compound; space group; functional; remark; AFS (sum of spin-up and spin-down) [Å⁻²]; ⟨vF⟩ [×10⁵ m/s]; Fermi-level DOS per atom [states/(eV atom)]
CsCl-type LuPd; Pm3̄m; LAK; not checked against measurements; 36.4; 8.97; 0.510